Calculated properties

## C49 TiSi₂
rSCAN results
density of states within about 0.2 eV of the Fermi level: 0.240 states/eV per atom

## Pt2Cu3Al3 in P-6m2
revTPSS results
density of states within about 0.2 eV of the Fermi level: 0.446 states/eV per atom

## MoHfCN in P3m1, no. 156
PBEsol results
density of states within about 0.2 eV of the Fermi level: 0.355 states/eV per atom
mean Fermi velocity: 3.980 10⁵ m/s

## Mo₂WTa in P2/m, no. 10, -2% biaxial strain in the (001) plane
PBE results
density of states within about 0.2 eV of the Fermi level: 0.432 states/eV per atom
mean Fermi velocity: 7.360 10⁵ m/s
energy relative to the unstrained cell: 17.52 meV/atom
mean in-plane stress, positive in tension: -8.504 GPa

## Ta₂ZrC₃ in P3̄m1, no. 164
LAK results
density of states within about 0.2 eV of the Fermi level: 0.262 states/eV per atom

## VZr₅C₄ in P3̄m1, no. 164
LAK results
density of states within about 0.2 eV of the Fermi level: 0.277 states/eV per atom

## Nb₂TaZrN₄ in R3̄m, no. 166, at 12 GPa
vdW-DF-cx results
density of states within about 0.2 eV of the Fermi level: 0.375 states/eV per atom

## ZnTe in P6₃/mmc, no. 194, at 1 GPa
r²SCAN results
density of states within about 0.2 eV of the Fermi level: 0.227 states/eV per atom
mean Fermi velocity: 5.627 10⁵ m/s

## GaAlNAs in P3m1, +1% biaxial strain in the (0001) plane
PBEsol results
density of states within about 0.2 eV of the Fermi level: 0.132 states/eV per atom
energy relative to the unstrained cell: 1.883 meV/atom
mean in-plane stress, positive in tension: 1.709 GPa
mean Fermi velocity: 3.871 10⁵ m/s

## Cu₄Ni in C2/m, no. 12, +1.5% biaxial strain in the (001) plane
WC results
density of states within about 0.2 eV of the Fermi level: 0.454 states/eV per atom
energy relative to the unstrained cell: 2.881 meV/atom
mean in-plane stress, positive in tension: 2.480 GPa

## Ag5CuSn2 in Pm, +2.25% shear strain between [001] and [010]
PBEsol results
density of states within about 0.2 eV of the Fermi level: 0.262 states/eV per atom
energy relative to the unstrained cell: 0.923 meV/atom
shear stress: 0.779 GPa

## ilmenite FeTiO₃, +6.75% shear strain between [1-100] and [0001]
PBEsol results
density of states within about 0.2 eV of the Fermi level: 0.355 states/eV per atom
spin polarisation near the Fermi level: -100 %
largest spin moment on one atom: 3.525 μB
energy relative to the unstrained cell: 7.203 meV/atom
shear stress: 3.486 GPa
experimental value: unstrained FeTiO3 (ilmenite, R-3): ordered moment = 4 μB (for Fe)